Simulation summary

Formula & Space group & Theory & Remark & Energy of formation [eV/atom] \\
\hline
orthorhombic intermetallic Ca$_3$Mg$_2$Ga & Cmmm, No. 65 & r²SCAN & - & -0.22 \\
tetragonal potassium ruthenium oxide (KRuO$_4$) & I4$_1$/a, No. 88 & r²SCAN & - & -1.22 \\
tetragonal intermetallic MnCo$_3$Ga$_4$ & P4/mmm, No. 123 & GGA-PBEsol & - & -0.28 \\
monoclinic Sr$_3$Si$_2$As$_4$ & C2/c, No. 15 & HSE & doubtful: it includes the strain energy of another functional's geometry & -0.95 \\
rhombohedral Sb$_2$ScAlO$_6$ & R3m, No. 160 & GGA-PBEsol & - & -2.32 \\
monoclinic LuHOS & P2$_1$/m, No. 11 & HSE & - & -2.16 \\
tetragonal intermetallic Mg$_8$Bi & I4/mmm, No. 139 & PET-OMat-S (machine-learned potential) & - & -0.04 \\
rhombohedral cadmium indium oxide (Cd$_2$In$_2$O$_5$) & R3m, No. 160 & MACE-MPA-0 (machine-learned potential) & - & -1.43 \\